| Compound | Space group | Theory | Remark | ΔE_mix vs. Cmcm ZrSe5 and Cmcm HfSe5 [meV per atom] |
|---|---|---|---|---|
| ordered Hf0.5Zr0.5Se5 | No. 38 | r2SCAN0 | doubtful: it includes the strain energy of another functional's geometry | 0.046 |